{"compound": "ZnS0.5625Se0.0625Te0.375/Zn0.5Mg0.5S0.4375Se0.5625 heterojunction, coherently strained to (001)-oriented GaAs", "method": "HSE06+SOC", "CBM of the second layer relative to the first layer [eV]": -0.029, "VBM of the first layer relative to the second layer [eV]": 1.053, "calculated energy gap of the first layer [eV]": 2.158, "calculated energy gap of the second layer [eV]": 3.182}
{"compound": "AlSb/InxAl1−xSb (x = 0.1875) heterojunction, coherently strained to (001)-oriented GaSb", "method": "HSE06+SOC", "CBM of the second layer relative to the first layer [eV]": -0.007, "VBM of the first layer relative to the second layer [eV]": -0.141, "calculated energy gap of the first layer [eV]": 1.456, "calculated energy gap of the second layer [eV]": 1.307}
{"compound": "Cd0.25Mg0.75S0.5625Te0.4375/ZnxCd1−xSe (x = 0.3125) heterojunction, coherently strained to (110)-oriented GaSb", "method": "HSE06+SOC", "CBM of the second layer relative to the first layer [eV]": -0.928, "VBM of the first layer relative to the second layer [eV]": -0.003, "calculated energy gap of the first layer [eV]": 2.319, "calculated energy gap of the second layer [eV]": 1.389}
{"compound": "Cd0.1875Mg0.8125S/Ge on Ge(110)", "method": "HSE06+SOC", "remark": "this method failed a lab check: barrier for electrons", "CBM of the second layer relative to the first layer [eV]": -0.307}
{"compound": "AlP/AlAs0.1875P0.8125 on GaP(001)", "method": "HSE06+SOC", "CBM of the second layer relative to the first layer [eV]": 0.003, "VBM of the first layer relative to the second layer [eV]": -0.178, "calculated energy gap of the first layer [eV]": 2.204, "calculated energy gap of the second layer [eV]": 2.029}
{"compound": "SrxCa1−xZrO3 (x = 0.5)/LaxY1−xInO3 (x = 0.5) heterojunction, coherently strained to (001)-oriented LaScO3", "method": "a dielectric-dependent hybrid+SOC", "remark": "this method failed a lab check: barrier for electrons", "CBM of the second layer relative to the first layer [eV]": -0.550}
{"compound": "InP/In0.75Ga0.25As0.25P0.75 on InP(001)", "method": "HSE06+SOC", "CBM of the second layer relative to the first layer [eV]": -0.071, "VBM of the first layer relative to the second layer [eV]": -0.175, "calculated energy gap of the first layer [eV]": 1.384, "calculated energy gap of the second layer [eV]": 1.138}
{"compound": "MgxZn1−xO (x = 0.1875)/ZnO heterojunction, coherently strained to (10−10)-oriented ZnO", "method": "HSE06+SOC", "CBM of the second layer relative to the first layer [eV]": -0.232, "calculated energy gap of the first layer [eV]": 2.844, "calculated energy gap of the second layer [eV]": 2.471}
{"compound": "InxGa1−xP (x = 0.875)/InxAl1−xP (x = 0.8125) heterojunction, coherently strained to (110)-oriented InP", "method": "HSE06+SOC", "CBM of the second layer relative to the first layer [eV]": 0.218, "VBM of the first layer relative to the second layer [eV]": 0.082, "calculated energy gap of the first layer [eV]": 1.314, "calculated energy gap of the second layer [eV]": 1.614}
{"compound": "β-AlGaO3/β-(AlxGa1−x)2O3 (x = 0.25) heterojunction, coherently strained to (010)-oriented β-Al0.5Ga1.5O3", "method": "a dielectric-dependent hybrid+SOC", "CBM of the second layer relative to the first layer [eV]": -0.616, "calculated energy gap of the first layer [eV]": 6.261, "calculated energy gap of the second layer [eV]": 5.583}
{"compound": "CdxMg1−xS (x = 0.6875)/MgSe heterojunction, coherently strained to (001)-oriented MgSe", "method": "HSE06+SOC", "CBM of the second layer relative to the first layer [eV]": 0.860, "VBM of the first layer relative to the second layer [eV]": 0.083, "calculated energy gap of the first layer [eV]": 2.581, "calculated energy gap of the second layer [eV]": 3.524}
{"compound": "Zn0.0625Cd0.3125Mg0.625S/Zn0.625Cd0.375S0.8125Se0.1875 heterojunction, coherently strained to (001)-oriented ZnSe", "method": "HSE06+SOC", "CBM of the second layer relative to the first layer [eV]": -0.350, "VBM of the first layer relative to the second layer [eV]": -0.648, "calculated energy gap of the first layer [eV]": 3.470, "calculated energy gap of the second layer [eV]": 2.472}
{"compound": "ZnO/CdxZn1−xO (x = 0.1875) heterojunction, coherently strained to (0001)-oriented Mg0.3125Zn0.6875O", "method": "HSE06+SOC", "CBM of the second layer relative to the first layer [eV]": -0.458, "calculated energy gap of the first layer [eV]": 2.472, "calculated energy gap of the second layer [eV]": 1.916}
{"compound": "InxAl1−xN (x = 0.0625)/GaN heterojunction, coherently strained to (0001)-oriented In0.0625Al0.9375N", "method": "HSE06+SOC", "CBM of the second layer relative to the first layer [eV]": -0.965, "calculated energy gap of the first layer [eV]": 4.946, "calculated energy gap of the second layer [eV]": 3.301}
{"compound": "Ba0.5Pb0.5Sn0.25Ti0.75O3/BaxPb1−xSnO3 (x = 0.5) heterojunction, coherently strained to (001)-oriented NdScO3", "method": "a dielectric-dependent hybrid+SOC", "remark": "this method failed a lab check: barrier for electrons", "CBM of the second layer relative to the first layer [eV]": -0.093}
{"compound": "Cd0.125Mg0.875S/Ge0.90625Sn0.09375 on GaAs(110)", "method": "HSE06+SOC", "remark": "this method failed a lab check: barrier for electrons", "CBM of the second layer relative to the first layer [eV]": -0.507}
{"compound": "Al0.125Ga0.875As0.8125P0.1875/Al0.9375Ga0.0625As0.9375P0.0625 heterojunction, coherently strained to (001)-oriented Al0.9375Ga0.0625As", "method": "HSE06+SOC", "CBM of the second layer relative to the first layer [eV]": -0.046, "VBM of the first layer relative to the second layer [eV]": 0.447, "calculated energy gap of the first layer [eV]": 1.561, "calculated energy gap of the second layer [eV]": 1.962}
{"compound": "InAs/GaAs1−xSbx (x = 0.9375) heterojunction, coherently strained to (001)-oriented InAs", "method": "HSE06+SOC", "CBM of the second layer relative to the first layer [eV]": 0.802, "VBM of the first layer relative to the second layer [eV]": -0.555, "calculated energy gap of the first layer [eV]": 0.300, "calculated energy gap of the second layer [eV]": 0.548}
{"compound": "SrxCa1−xSnO3 (x = 0.5)/LaAlxIn1−xO3 (x = 0.25) heterojunction, coherently strained to (001)-oriented LaAl0.25In0.75O3", "method": "a dielectric-dependent hybrid+SOC", "remark": "this method failed a lab check: barrier for electrons", "CBM of the second layer relative to the first layer [eV]": 1.695}
{"compound": "AlxGa1−xN (x = 0.625)/AlxGa1−xN (x = 0.125) heterojunction, coherently strained to (0001)-oriented AlN", "method": "HSE06+SOC", "CBM of the second layer relative to the first layer [eV]": -0.620, "calculated energy gap of the first layer [eV]": 4.692, "calculated energy gap of the second layer [eV]": 3.584}
{"compound": "AlAs1−xSbx (x = 0.0625)/GaAs1−xSbx (x = 0.125) heterojunction, coherently strained to (001)-oriented GaAs", "method": "HSE06+SOC", "CBM of the second layer relative to the first layer [eV]": -0.087, "VBM of the first layer relative to the second layer [eV]": -0.634, "calculated energy gap of the first layer [eV]": 1.778, "calculated energy gap of the second layer [eV]": 1.057}
{"compound": "Ge/Si0.28125Ge0.65625Sn0.0625 heterojunction, coherently strained to (001)-oriented Ge", "method": "HSE06+SOC", "CBM of the second layer relative to the first layer [eV]": -0.020, "VBM of the first layer relative to the second layer [eV]": 0.139, "calculated energy gap of the first layer [eV]": 0.716, "calculated energy gap of the second layer [eV]": 0.835}
{"compound": "YInO3/LaScxLu1−xO3 (x = 0.5) heterojunction, coherently strained to (001)-oriented KNbO3", "method": "a dielectric-dependent hybrid+SOC", "remark": "this method failed a lab check: barrier for electrons", "CBM of the second layer relative to the first layer [eV]": 1.695}
{"compound": "GaAs1−xPx (x = 0.5625)/InxAl1−xP (x = 0.375) heterojunction, coherently strained to (001)-oriented GaP", "method": "HSE06+SOC", "CBM of the second layer relative to the first layer [eV]": -0.444, "VBM of the first layer relative to the second layer [eV]": 0.538, "calculated energy gap of the first layer [eV]": 1.851, "calculated energy gap of the second layer [eV]": 1.945}
{"compound": "In0.0625Al0.625Ga0.3125Sb/GaSb heterojunction, coherently strained to (001)-oriented GaSb", "method": "HSE06+SOC", "CBM of the second layer relative to the first layer [eV]": -0.437, "VBM of the first layer relative to the second layer [eV]": -0.249, "calculated energy gap of the first layer [eV]": 1.276, "calculated energy gap of the second layer [eV]": 0.589}
{"compound": "InP/InxAl1−xAs (x = 0.4375) heterojunction, coherently strained to (001)-oriented InP", "method": "HSE06+SOC", "CBM of the second layer relative to the first layer [eV]": 0.310, "VBM of the first layer relative to the second layer [eV]": -0.167, "calculated energy gap of the first layer [eV]": 1.384, "calculated energy gap of the second layer [eV]": 1.528}
{"compound": "Si0.5Ge0.5/Si0.90625Ge0.09375 on Si0.5Ge0.5(001)", "method": "HSE06+SOC", "CBM of the second layer relative to the first layer [eV]": -0.368, "VBM of the first layer relative to the second layer [eV]": 0.219, "calculated energy gap of the first layer [eV]": 0.968, "calculated energy gap of the second layer [eV]": 0.819}
{"compound": "InxAl1−xAs (x = 0.6875)/In0.125Ga0.875As0.3125Sb0.6875 heterojunction, coherently strained to (001)-oriented InP", "method": "HSE06+SOC", "CBM of the second layer relative to the first layer [eV]": 0.262, "VBM of the first layer relative to the second layer [eV]": -0.767, "calculated energy gap of the first layer [eV]": 1.003, "calculated energy gap of the second layer [eV]": 0.498}
{"compound": "AlP1−xSbx (x = 0.375)/InxGa1−xP (x = 0.625) heterojunction, coherently strained to (001)-oriented GaAs", "method": "HSE06+SOC", "CBM of the second layer relative to the first layer [eV]": 0.016, "VBM of the first layer relative to the second layer [eV]": 0.432, "calculated energy gap of the first layer [eV]": 1.298, "calculated energy gap of the second layer [eV]": 1.745}
{"compound": "AlxGa1−xSb (x = 0.375)/InxAl1−xSb (x = 0.125) heterojunction, coherently strained to (001)-oriented InAs", "method": "HSE06+SOC", "CBM of the second layer relative to the first layer [eV]": 0.076, "VBM of the first layer relative to the second layer [eV]": 0.175, "calculated energy gap of the first layer [eV]": 1.064, "calculated energy gap of the second layer [eV]": 1.315}
{"compound": "Si0.875Ge0.125/Si on Si(110)", "method": "HSE06+SOC", "CBM of the second layer relative to the first layer [eV]": -0.032, "VBM of the first layer relative to the second layer [eV]": 0.139, "calculated energy gap of the first layer [eV]": 1.016, "calculated energy gap of the second layer [eV]": 1.123}
{"compound": "Al0.5Ga0.5As0.8125P0.1875/AlAs heterojunction, coherently strained to (001)-oriented GaAs", "method": "HSE06+SOC", "CBM of the second layer relative to the first layer [eV]": -0.170, "VBM of the first layer relative to the second layer [eV]": 0.230, "calculated energy gap of the first layer [eV]": 1.911, "calculated energy gap of the second layer [eV]": 1.971}